First-principles data

| Crystal | Symmetry | System | Functional | Remark | Result |
|---|---|---|---|---|---|
| ZrSn3S3Se5 | P3m1 | at the lattice parameters of TiSn3S3Se5 | rev-vdW-DF2 | - | average nearest-neighbor distance ⟨d_NN⟩ 2.650 Å; mean Zr-site bond distance (CN = 6) 2.634 Å |
| Hf3ZrSe4Te4 | - | sheet, -3% biaxial strain in its plane | DFT (PBE) | - | average nearest-neighbor distance ⟨d_NN⟩ 2.730 Å; vertical distance between the top and bottom atoms 3.463 Å; shortest Se–neighbor distance in the first coordination shell 2.647 Å; longest center-to-vertex distance in the Se coordination polyhedron 2.676 Å |
| NbMoSe4 | - | nanosheet | DFT (PBEsol) | - | average nearest-neighbor distance ⟨d_NN⟩ 2.538 Å; vertical distance between the top and bottom atoms 3.358 Å; lattice parameter a 3.352 Å; b 5.804 Å; mean Nb-site bond distance (CN = 6) 2.567 Å |
| Ga4PAs3 | P-4m2 | on the lattice of Al4PAs3 | DFT (PBEsol) | - | average nearest-neighbor distance ⟨d_NN⟩ 2.429 Å; mean Ga-site bond distance (CN = 4) 2.437 Å |
| NbWMo3 | Fmm2 | +2% (001) biaxial strain, out-of-plane dimension fixed | DFT (PBEsol) | - | average nearest-neighbor distance ⟨d_NN⟩ 2.734 Å; shortest Mo–neighbor distance in the first coordination shell 2.717 Å; longest center-to-vertex distance in the Mo coordination polyhedron 3.236 Å |
| WO2 | P4_2/mnm | at the lattice parameters of GeO2 | DFT (PBEsol) | - | average nearest-neighbor distance ⟨d_NN⟩ 1.846 Å; mean W-site bond distance (CN = 6) 1.903 Å |
| AuH | P6_3mc | - | DFT (PBEsol) | doubtful | average nearest-neighbor distance ⟨d_NN⟩ 1.856 Å |
| Fe4Co3Pd | Cmmm | at the lattice parameters of Fe4Co3Ni | DFT (PBE) | - | average nearest-neighbor distance ⟨d_NN⟩ 2.433 Å; mean Pd-site bond distance (CN = 14) 2.671 Å |
| Fe3NiSi | P2_13 | +3.6% (001) biaxial strain, out-of-plane dimension fixed | DFT (PBEsol) | - | average nearest-neighbor distance ⟨d_NN⟩ 2.406 Å; shortest Fe–neighbor distance in the first coordination shell 2.455 Å; longest center-to-vertex distance in the Fe coordination polyhedron 2.684 Å |
| NbReS4 | - | nanosheet | DFT (PBE) | - | average nearest-neighbor distance ⟨d_NN⟩ 2.410 Å; vertical distance between the top and bottom atoms 3.197 Å; lattice parameter a 3.207 Å; b 5.558 Å; mean Re-site bond distance (CN = 6) 2.404 Å |
| ordered Ta0.5Nb0.5C | Imm2 | at the lattice parameters of TaMoC2 | DFT (PBEsol) | - | average nearest-neighbor distance ⟨d_NN⟩ 2.218 Å; mean Nb-site bond distance (CN = 6) 2.219 Å |
| GeNBr | - | nanosheet, at the lattice parameters of SnNBr | DFT (PBE) | - | average nearest-neighbor distance ⟨d_NN⟩ 2.305 Å; vertical distance between the top and bottom atoms 5.471 Å; mean Ge-site bond distance (CN = 4) 2.128 Å |